First-principles data

## tetragonal Pd2PtNi5 (No. 123), lattice fixed to that of Mn2PtNi5
DFT (PBEsol) results
average nearest-neighbour interatomic distance: 2.492 Å
avg. NN distance at the Pd site (12 neighbors): 2.532 Å

## monoclinic YAl3O6 (No. 12), -3.6% equibiaxial strain in (001), other strain components zero
DFT (r2SCAN) results
average nearest-neighbour interatomic distance: 1.792 Å
d_min(Y–first shell): 2.179 Å
longest Y bond length in the first coordination shell: 2.307 Å

## CuBr2, sheet
DFT (PBE) results
average nearest-neighbour interatomic distance: 2.422 Å
thickness between the outermost atoms: 2.971 Å

## trigonal Ga2CS (No. 156), +3% equibiaxial strain in (0001), other strain components zero
DFT (PBE) results
remark: doubtful
average nearest-neighbour interatomic distance: 2.137 Å
d_min(S–first shell): 2.409 Å
longest S bond length in the first coordination shell: 2.409 Å

## tetragonal WO2 (No. 136), lattice fixed to that of GeO2
DFT (PBEsol) results
average nearest-neighbour interatomic distance: 1.846 Å
avg. NN distance at the W site (6 neighbors): 1.903 Å

## tetragonal SnSi3 (No. 115), lattice fixed to that of GeSi3
DFT (PBE) results
average nearest-neighbour interatomic distance: 2.355 Å
avg. NN distance at the Sn site (4 neighbors): 2.486 Å

## tetragonal MgSnO2 (No. 99), lattice fixed to that of CdSnO2
rVV10 results
average nearest-neighbour interatomic distance: 2.111 Å
avg. NN distance at the Mg site (4 neighbors): 2.054 Å

## tetragonal Co2NBr (No. 115), lattice fixed to that of Co2NCl
DFT (PBEsol) results
average nearest-neighbour interatomic distance: 1.907 Å
avg. NN distance at the Br site (4 neighbors): 2.369 Å